DFT results

Calculations on the (631) face of MnFe₈ in I4/mmm, no. 139 with r²SCAN yield a work function Φ of 4.08 eV.